First-principles data

The reaction Ru(PhEt)(Et-chd) → Ru(PhEt)* + Et-chd* (Ru(PhEt)(Et-chd) = (1-ethyl-1,4-cyclohexadiene)(ethylbenzene)ruthenium) at a full inhibitor layer of 3-hexyne (bound by hexyne → C6H9* + ½ H2; 2.7 per nm²) on bare Cu(111) (1.48 nm² cell, gas at 10 Pa) was studied in transition-state theory on r2SCAN+rVV10 (remark: not checked against measurements; a surface atom is drawn up, over an unknown barrier; from a constrained structure, not a true saddle; with estimated vibrations), where its Arrhenius activation energy of the surface reaction starting from the adsorbed state at 250 °C equals 3.96 eV, its base-10 logarithm of the Arrhenius A factor for reaction from the adsorbed precursor state in s⁻¹ at 250 °C equals 15.9, its base-10 logarithm of the unimolecular rate constant from the adsorbed state in s⁻¹ at 250 °C equals -22.3 and its log10 of the reactive sticking coefficient at 250 °C equals -35.5.
Within transition-state theory on r2SCAN+rVV10, the reaction [C4H9S]* + LaCp3 → C5H5* + [C4H9S]La(C5H5)2* (LaCp3 = tris(cyclopentadienyl)lanthanum) at a full inhibitor layer of butanethiol (bound by BuSH + OH* → C4H9S* + H2O; 3.3 per nm²) on a-HfO<sub>2</sub> slab with 6.7 surface OH per nm² (1.19 nm² slab cell, gas phase at 10 Pa) (remark: not checked against measurements; an unconfirmed saddle; one patch of a glass that a learned potential made; with estimated vibrations) is found to have an Arrhenius activation energy of the surface reaction starting from the adsorbed state at 250 °C of 1.26 eV, a base-10 logarithm of the Arrhenius A factor for reaction from the adsorbed precursor state in s⁻¹ at 250 °C of 13.1, a base-10 logarithm of the unimolecular rate constant from the adsorbed state in s⁻¹ at 250 °C of 1.0 and a log₁₀ of the forward reaction rate per surface site (s⁻¹) at 250 °C, back reaction ignored of -2.5.
Within transition-state theory on r2SCAN+rVV10, the reaction [C8H17S]* + HfCp(NMe2)3 → NMe2* + [C8H17S]Hf(C5H5)(NMe2)2 (HfCp(NMe2)3 = (cyclopentadienyl)tris(dimethylamido)hafnium) at a full inhibitor layer of 1-octanethiol (bound by OctSH → C8H17S* + ½ H2; 6.1 per nm²) on bare tungsten(110) (1.48 nm² slab cell, gas phase at 10 Pa) (remark: not checked against measurements; an inhibitor lifts off the surface, over an unknown barrier; from a constrained structure, not a true saddle; with estimated vibrations) is found to have an Arrhenius activation energy of the surface reaction starting from the adsorbed state at 250 °C of 9.94 eV, a base-10 logarithm of the Arrhenius A factor for reaction from the adsorbed precursor state in s⁻¹ at 250 °C of 8.2, a base-10 logarithm of the unimolecular rate constant from the adsorbed state in s⁻¹ at 250 °C of -87.5 and a log10 of the reactive sticking coefficient at 250 °C of -102.9.
Within transition-state theory on optB88-vdW//r2SCAN+rVV10, the reaction C3H9Si* + HNMe2 → C5H15NSi + H* (HNMe2 = dimethylamine) at a full inhibitor layer of (dimethylamino)trimethylsilane (bound by SiMe3(NMe2) + H* → SiC3H9* + C2H7N; 0.7 per nm²) on methylated amorphous SiO2 (a model of SiOCH), with 2.8 Si-CH3 and 1.4 OH per nm² (1.45 nm² cell, gas at 10 Pa) (remark: r2SCAN+rVV10 missed its lab check on layers' densities and losses; a higher saddle may lie on the way; one patch of a glass that a learned potential made; the slab may have a lower form) is found to have an Arrhenius activation energy of the surface reaction starting from the adsorbed state at 250 °C of 1.08 eV, a base-10 logarithm of the unimolecular rate constant from the adsorbed state in s⁻¹ at 250 °C of -0.1, a log10 of the reverse rate constant in s⁻¹ at 250 °C of 7.4 and a log10 of the reactive sticking coefficient at 250 °C of -12.1.
The reaction [C5H9O2]* + Mo(CO)6 → [C5H9O2]Mo(CO)5* + CO at a full inhibitor layer of pivalic acid (bound by tBuCOOH → C5H9O2* + ½ H2; 3.9 per nm²) on bare TiN(100) slab (1.78 nm² slab cell, gas phase at 10 Pa) was studied in transition-state theory on optB88-vdW//r2SCAN+rVV10 (remark: not checked against measurements; from a constrained structure, not a true saddle; its electronic state is in doubt; the reference layer relaxed to a lower form; with estimated vibrations), where its Arrhenius activation energy of the surface reaction starting from the adsorbed state at 250 °C equals 5.61 eV and its base-10 logarithm of the unimolecular rate constant from the adsorbed state in s⁻¹ at 250 °C equals -43.5.